dimer-reconstructed Si(100)-(2×1) surface with each dimer atom capped by one F, etch step (*Si)2(*SiF)SiF + F(g) → (*Si)2SiF2 + *SiF (F• breaking the Si-Si dimer bond; doped with As; As in place of a subsurface Si, two bonds from the site), lateral cell area of 1.18 nm² by r2SCAN+rVV10 (remark: the saddle is that of a neighbour's later inversion, not of the attack) → Si-F distance at the transition state (a bond that the reaction forms) 1.59 Å, Si-Si distance at the transition state (a bond that the reaction breaks) 3.78 Å, lower bound on the transition state's imaginary frequency 211 cm-1
fivefold site on the (01-12) surface of GaF$_{3}$, reaction Ga* + 3 F* + CH3CN(g) → Ga vacancy + GaF3(CH3CN)(g) at a top Ga atom (originally bonded to 5 F), lateral cell area of 2.01 nm² by rev-vdW-DF2//r2SCAN+rVV10 (remark: not checked against measurements) → overall reaction energy per atom removed 2.64 eV
fluorinated monoclinic HfO2(001), with 7.6 bridging F per nm², O atom (bonded to C, and to Hf of the surface; one of 2 alike) of intact adsorbed Mo(CO)6, coverage 0.95 per nm² by HSE06 ΔSCF on r2SCAN+rVV10 geometries (remark: its lab check passed, but had no case like this; one of several forms of this termination; the surface is metastable, as it has a lower form) → core-level O 1s binding energy (from the vacuum level of the adsorbate-free surface, calibrated to one measured line) 539.91 eV, core-level O 1s binding-energy shift (relative to the substrate's own line) 3.43 eV
mono-Br-terminated Ge(111), one Br per top-layer Ge, etch step (*Ge)3GeBr + H2O(g) → (*Ge)3Ge(OH) + HBr(g) (H2O replacing Br), lateral cell area of 1.25 nm² by r2SCAN+rVV10 (remark: this method missed its lab check on barriers) → activation barrier (from the adsorbed state) 1.28 eV, transition-state energy (relative to the separated reactants) 1.12 eV, reverse barrier (from the adsorbed products) 0.77 eV, overall barrier (largest rise from any state to a later one, desorption included) 1.28 eV
reaction Ni(dmap)2* → Ni(dmap)* + dmap* on Ni/Si-terminated NiSi(111) precovered with 10.4 O per nm², 1.54 nm² cell, dmap: 1-dimethylamino-2-propoxide by harmonic transition-state theory on rev-vdW-DF2 (remark: this method missed its lab check on clean surfaces' barriers; the layer has a lower arrangement that the search missed; the barrier may be far too high, as the path may not begin at the reactant's lowest pose; the surface itself rearranges; counts from the reactant's rearranged layer; the top may be too high, as its layer is in a higher form than the reactant's; may include a further rebuilding of the surface; a lower path may have been missed; any barrier to entering the layer is left out) → log10 of the reaction probability per collision from the gas (300 °C, if the layer doesn't block it) 0.0
reactant complex (RC) of the oxidative addition CoCl$_{2}$(g) + CH$_{3}$CH$_{2}$I(g) → Co(C$_{2}$H$_{5}$)Cl$_{2}$I(g), total spin 3/2 by PBE0-D3(BJ)//ωB97X-D3(BJ) (remark: not checked against measurements) → enthalpy at 298 K relative to the separated reactants -69.6 kJ/mol
amorphous ternary oxide containing indium and gallium in a mole ratio of 2 to 1, mean spectrum of 8 random O atoms, defect-free, melt-quenched sample 1, broadened by 1 eV, energy scale aligned to the experimental peak of ZnO by r2SCAN with a full core hole (remark: not checked against measurements; a learned potential made the glass) → peak cross-section of the O K-edge absorption (1st of 3 peaks) 0.90 Mb, peak cross-section of the O K-edge absorption (2nd of 3 peaks) 0.84 Mb, peak cross-section of the O K-edge absorption (3rd of 3 peaks) 0.36 Mb
the aqueous cleavage of the Si-Si bond of SiF3-Si(SiH3)(GeH3)2 (a cluster model of SiGe) by OH⁻, 3 further explicit waters, etchant at 1 mol/L, associative path by PBE0-D3(BJ)/SMD//B3LYP-D4 (remark: this method missed its lab check; the change with temperature is unreliable) → log10 of the Eyring rate per bond in s⁻¹ (80 °C, 1 mol/L of etchant) 5.4